When Pt$_5$AlGa (space group P4/mmm) is calculated with PBEsol, the elastic tensor component C$_{33}$ is 252.4 GPa, the elastic tensor component C$_{44}$ is 104.1 GPa, the Poisson's ratio (Hill) is 0.330, the longitudinal acoustic velocity (polycrystalline average) is 4.409 km/s, the polycrystalline transverse sound velocity is 2.221 km/s and the θ$_D$^el is 298.0 K.
We ran r²SCAN on Ca$_2$AlSi (space group Amm2) (at the lattice parameters of Ca$_2$GaSi) and found that its λ is 0.193 and its 300 K electron mean free path is 10.35 nm.
When iron digermanide (FeGe$_2$) (space group I4/mcm) (under 9 GPa) is calculated with MACE-MPA-0 (machine-learned potential), the lowest ω$_{opt}$(Γ) (< 0 if imaginary) is 128.9 cm^-1.
We ran PBEsol on HfPtPdZn (space group I-4m2) and found that its volume per atom is 15.6 Å3/atom.
When Ca$_6$MgCd$_3$Ga$_2$ (space group I4mm) is calculated with r2SCAN+D3(BJ), the D(E) averaged from about 0.4 eV below to about 0.4 eV above E$_F$ is 0.562 states/eV per atom.
We ran PBEsol on Ga$_3$SbN$_3$As (space group P3m1) (at the lattice parameters of Ga$_3$AlN$_3$As) (remark: without LO-TO splitting) and found that its maximum zone-center phonon frequency (no LO-TO splitting) is 762 cm^-1.
We ran LDA on Ir$_2$RhAl$_3$ (space group Cmmm) ((001) plane strained biaxially by +2%) and found that its calculated energy gap is 0.00 eV.
When Zr$_3$Te$_2$ (space group I4/mmm) is calculated with optPBE-vdW (remark: without LO-TO splitting), the maximum zone-center phonon frequency (no LO-TO splitting) is 209 cm^-1.
When Mg$_2$NiGa$_3$ (space group Pmm2) is calculated with PET-OMat-S (machine-learned potential), the bulk modulus B is 62 GPa.
When MgBe$_2$S$_3$ (space group Cc) is calculated with r²SCAN, the density is 2.272 g/cm³, the mean nearest-neighbour (NN) spacing is 2.160 Å, the a-axis lattice constant is 6.265 Å, the b-axis lattice constant is 10.98 Å, the length of lattice vector c is 6.204 Å and the conventional-cell β is 108.3 °.
We ran HSE06 on LaCu$_2$Al (space group P6$_3$/mmc) and found that its lowest ω$_{opt}$(Γ) (< 0 if imaginary) is 31.84 cm^-1.
We ran MACE-MPA-0 (machine-learned potential) on NiAu$_3$ (space group P4/mmm) ((001) plane strained biaxially by -3%) and found that its volume per atom is 16.1 Å3/atom.